optB86b-vdW predicts that monolayer MoSe2 on a polar monolayer of α-In2Se3-type In2S3 (2×2 on √3×√3 cells, rotated by 30°, the polar layer strained to fit, as the polar layer's dipole switches from away from MoSe2 to toward it) (remark: not checked against measurements; rough, as the gap is nearly or fully closed) has an energy change per unit area of 1.03 meV/Å^2, a change in conduction band offset (MoSe2 CBM minus polar-layer CBM) of -1.214 eV and a change in the site-averaged electrostatic potential difference (MoSe2 minus polar layer) of 1.238 V. ωB97M-V//r2SCAN+rVV10 gives a neutral In atom on Ga's site in (111)A-oriented GaAs with a clean 2×2 surface (1.66 nm² simulation cell) (remark: r2SCAN+rVV10 missed its lab check) a segregation energy from the fifth atomic layer to the top atomic layer (negative if favourable) of -0.08 eV and a seg. energy (5th → 3rd atomic plane, negative if the 3rd is preferred) of -0.10 eV. r2SCAN+rVV10 predicts that Sr-doped m-HfO2 (P21/c), 6.25 cat% Sr, with 3.12% compensating O vacancies (εxx = εyy = +2% referred to the polar phase's (111) plane, this phase's own lowest-energy orientation, one SQS realization, Hf30Sr2O62) (remark: not checked against measurements) has a shortest axis of the pseudocubic unit cell of 4.987 angstrom, a bpc (apc ≤ bpc ≤ cpc) of 5.153 angstrom and a longest pseudocubic lattice parameter of 5.297 angstrom. B2GP-PLYP-D3(BJ)//ωB97X-D3(BJ) predicts that the gas-phase dissociative electron attachment e⁻ + TiCl(OMe) → Ti(OMe) + Cl⁻ (remark: not checked against measurements; a ground state's spin is unsure) has a 0 K thermochemical threshold energy of 1.87 eV. r2SCAN+rVV10 predicts that a full inhibitor layer of 1,2,4-triazole (bound by triazole + OH* → C2H2N3* + H2O) on a-Al2O3 with an OH site density of 7.2 sites/nm² (in-plane cell area 1.11 nm², areal density of 2.7 molecules/nm²) (remark: another form might fill its gaps; one patch of a glass that a learned potential made; sensitive to the site; some protons have moved; the slab has a lower form) has a highest occupied Kohn-Sham eigenvalue of the slab, measured from the vacuum level of -7.10 eV and a conduction-band edge of the slab with respect to the vacuum level of -2.68 eV. r2SCAN+rVV10 gives an inhibitor layer of 1-octanethiol (bound by OctSH → C8H17S* + ½ H2) on clean Mo(110) surface (in-plane cell area 1.54 nm², areal density of 0.7 molecules/nm²) an average S-Mo distance in the surface bonds of 2.44 angstrom, a Bader charge of the largest adsorbed moiety of a molecule, averaged over the molecules of -0.71 e and a change in cell dipole moment relative to the uninhibited surface, positive with the positive end outward of 0.81 e Å. r2SCAN on HSE06 geometries predicts that magnesium replacing gallium in β-gallium(III) oxide (charge +1, spin 1, on the Ga site with 6 O at a mean 2.00 Å, about C1 symmetry, nucleus: Mg with 6 O at 1.99 to 2.15 Å, part of the defect, 2.15 Å from the atom with the most spin) has a magnesium-25 quadrupole coupling constant eQV_zz/h of 5.20 MHz and a net spin within the atom's Voronoi cell of -0.007 electrons. B2GP-PLYP-D3(BJ)//ωB97X-D3(BJ) predicts that the gas-phase dissociative ionization e⁻ + BMe(OEt) → BMe⁺ + OEt + 2 e⁻ (remark: not checked against measurements; a structure keeps a stray imaginary mode) has a 0 K thermochemical threshold energy of 13.37 eV. hybrid DFT (HSE06) predicts that boron replacing carbon in 4H-silicon carbide (4H polytype, charge +1, spin 1, on the quasi-cubic site of C, about Cs symmetry, nucleus: C with 4 Si at 1.89 to 1.90 Å, 3.08 Å from the atom with the most spin, mean of 2 alike) (remark: the ground state is unsure) has a smallest-magnitude principal value of the ¹³C hyperfine tensor of 0.34 MHz, a middle principal component of the carbon-13 HFC tensor (ordered by magnitude) of 2.25 MHz, a ¹³C hyperfine tensor eigenvalue with the largest absolute value of 16.8 MHz and a core-polarization correction to the ¹³C Fermi-contact hyperfine coupling of -6.76 MHz. r2SCAN-D4/SMD//B3LYP-D4 gives Zr–O bond cleavage in ZrF3-OZr(OH)3 (a cluster model of ZrO2) by OH⁻ in aqueous solution (extra explicit H2O: 3, etchant: 1 mol/L, reaction type: hydrolysis) (remark: this method missed its lab check; includes the metal's uptake of water; the metal may hold too few waters; forms with a further bridge, which can be much lower, were left out) a Gibbs free energy of the reactant complex relative to the separated reactants at 25 °C of -133.8 kJ mol⁻¹, a ΔG(separated reactants → TS) at 25 °C for Zr–O rupture of -75.5 kJ mol⁻¹ and a G(product complex) − G(separated reactants) at 25 °C of -117.2 kJ mol⁻¹. ωB97X-D3(BJ) gives gaseous GaMe2(nBu)⁻ (doublet, anion of: butyldimethylgallium) (remark: the ion is at best metastable) a min. Ga-C distance (centre to ligand) of 2.036 angstrom, a longest centre–ligand distance r_max(Ga–C) of 2.041 angstrom, a narrowest C–Ga–C angle of 109 ° and a maximum C–Ga–C valence angle of 110 °. DFT-PBEsol gives Sn_Ru at the prismatic ⟨a⟩ edge dislocation in ruthenium metal (P6_3/mmc) (b = 1/3⟨11-20⟩, ξ ∥ [0001], gliding on (1-100), periodic images of the defect 8.5 Å apart along the line) (remark: the same calculation in r2SCAN missed its lab check in other metals) a segregation energy to the dislocation, sign chosen so that positive means attraction of 1.99 eV. ωB97X-D3(BJ) predicts that the product complex of the gas-phase protolysis Ru(EtCp)(dmpd) + CH3OH → Ru(CH3O)(EtCp) + Hdmpd (singlet; Hdmpd: 2,4-dimethyl-1,3-pentadiene, dmpd: 2,4-dimethylpentadienyl) has a Ru–C distance (bond broken in the reaction) of 2.12 angstrom, a Ru-C Mayer bond order (bond broken by the reaction) of 2.41, a H–O distance (bond broken in the reaction) of 2.56 angstrom, a H-O Mayer bond order (bond broken by the reaction) of 0.00, a Ru-O internuclear distance for the bond formed in going from reactants to products of 2.05 angstrom and a MBO(Ru–O) for the bond formed during the reaction of 0.66. r2SCAN on r2SCAN+rVV10 geometries gives an O atom (in ClMoO2; bonded to Mo) of the adsorbed product of the step MoO2Cl2 → MoO2Cl* + Cl* on bare anatase TiO2(101) (coverage 0.86 per nm²) (remark: the product may have lower forms) a ground-state QTAIM charge of O of -0.72 e, an O Bader charge (core-hole state, incl. hole charge) of -0.46 e and an adsorbate Bader electron gain in the core-hole state (overstates charge transfer) of 0.37. PBE0-D3(BJ)/SMD//B3LYP-D4 with 12 explicit outer waters predicts that the deprotonation of [MoO2(C4H5O6)(OH)(H2O)] to [MoO2(C4H4O6)(OH)(H2O)]⁻ and H⁺ in aqueous solution (ligand, in any protonation state: L-tartrate) (remark: the same calculation in ωB97M-V/SMD missed its lab check; the method's mean absolute error on like measurements is 2.2 log units) has a pKa value at 25 °C of 2.5. r2SCAN-D4//ωB97X-D3(BJ) predicts that electron-impact ion-pair formation from gas-phase ReOF4 giving ReF4⁺ and O⁻ (remark: not checked against measurements) has a 0 K thermochemical threshold energy of 14.68 eV. r2SCAN+rVV10 predicts that the reaction Si-O + H2 → Si-H + H-O of one molecule with one Si-O bond in amorphous SiO2 with one OH group per six Si atoms (Si36O75H6 model) (in the cleavage product of an individual 1.63 Å Si–O bond chosen for a low-lying transition state, target Si bearing 4 O, departing O shared by 2 Si, bridging angle 138°) (remark: the glass is a bond-switching model) has a net Bader charge of the silicon atom under attack of 3.12 e, a Bader charge on the leaving O atom of -1.47 e, a partial charge (Bader) on the attacking H of the molecule of -0.65 e and a Bader charge of the transferred hydrogen of 0.66 e. r2SCAN+rVV10 gives the reaction Ni* + 2 Cl* + N2H4(g) → Ni vacancy + NiCl2(N2H4)(g) at a top Ni atom (originally bonded to 5 Cl) on NiCl2 (10-14) surface (in-plane supercell area: 1.44 nm2) (remark: not checked against measurements) a net reaction energy per atom removed of 2.01 eV. r2SCAN+rVV10 predicts that Cl adsorbed on clean TiN(100), coverage 8.4 nm⁻² (in-plane supercell area: 0.71 nm2) (remark: from a provisional projection) has an average ICOHP of the Cl-Ti bonds for added Cl coordinated to 1 Ti of -5.06 eV and an avg. Cl-Ti bond order from ICOBI, added Cl on 1 Ti of 1.05. ωB97X-D3(BJ) predicts that gaseous SiO(OH)2 (name: dihydroxooxosilicon) has a min. Si-O distance (centre to ligand) of 1.512 angstrom, a longest centre–ligand distance r_max(Si–O) of 1.615 angstrom, a narrowest O–Si–O angle of 104 ° and a maximum O–Si–O valence angle of 128 °. PBEsol ΔSCF on r2SCAN+rVV10 geometries predicts that a surface Ru atom (bonded to 6 Al and 4 Ru, and to F of the adsorbate; level with the adsorbate-free surface's top heavy atom) beside adsorbed atomic F on bare RuAl(110) (coverage 1.00 per nm²) (remark: its lab check passed, but had no case like this; its calibration, in a metal, may not carry over) has a binding energy of the Ru 3d5/2 photoemission line (zero at the Fermi level, calibrated using one measured line) of 278.56 eV. hybrid DFT (HSE06) gives near-interfacial O_i defect in an a-Al2O3/a-InGaZn4O7 stack (7.0 Å into the amorphous InGaZn4O7 from interface 2, bonded to 1 In + 3 Zn at charge +2, bonded to 1 Ga + 2 In + 1 Zn at charge -2) (remark: one site in one model; the defect moves or rebonds away from this site) a M_tot (spin) for charge state -2 of 0.00 μB, an O–Zn bond length, the shortest bond of the O atom, in charge state -2 of 1.973 angstrom and an IAO charge of the O atom, charge state -2 of -0.96 e. ωB97M-V//ωB97X-D3(BJ) gives the gas-phase silylation Si(CH3)4 + SiH4 → CH3Si(CH3)2SiH3 + CH4 (remark: not checked against measurements) a 298 K activation enthalpy for the singlet channel measured from the separated-reactant asymptote of 328.7 kJ mol⁻¹. ωB97M-V//r2SCAN+rVV10 gives the reaction Si-H* + HfCpCl3 → Si-Cl* + HfH(C5H5)Cl2 (HfCpCl3 = trichloro(cyclopentadienyl)hafnium) on Si(100)-(2×1) with two H per dimer, one on each dimer atom (1.18 nm² periodic slab model) (remark: r2SCAN+rVV10 missed its lab check on barriers) an activation barrier from the adsorbed state of 1.25 eV and a transition-state energy relative to the separated reactants of 0.64 eV.